| crystal | symmetry | system | method | density of electronic states g(E) within roughly 0.2 eV on either side of the Fermi level [states/eV per atom] |
|---|---|---|---|---|
| Ta₆C₂N | P312 | (112̄0)-oriented surface, 10.8 Å thick | PBE | 0.577 |
| ReRu | R-3m | (10-10) surface, 5.5 Å film | vdW-DF-C09 | 1.178 |